crystal & space group & functional & remark & result \\
\hline
AuSbSn2 & #164 & PET-OMat-S (machine-learned potential) & - & c44 13.08 GPa; Hill-averaged Poisson ratio 0.419; isotropic aggregate VP 2.379 km s⁻¹; transverse elastic wave velocity in the polycrystal 0.888 km s⁻¹; Debye temperature (elastic) 99.26 K \\
SnSi11 & #156 & PBEsol & - & c44 47.07 GPa; Hill-averaged Poisson ratio 0.261; theoretical Vickers hardness (Hv, empirical model) 7.375 GPa; isotropic aggregate VP 7.329 km s⁻¹; transverse elastic wave velocity in the polycrystal 4.169 km s⁻¹; Debye temperature (elastic) 499.6 K \\
In3Ga3P4Sb2 & P3m1 & PET-OMat-S (machine-learned potential) & - & c44 24.41 GPa \\
Cd5HgSe2Te4 & #156 & PBE & doubtful & c44 10.91 GPa; Hill-averaged Poisson ratio 0.364; isotropic aggregate VP 3.005 km s⁻¹; transverse elastic wave velocity in the polycrystal 1.389 km s⁻¹; Debye temperature (elastic) 143.6 K \\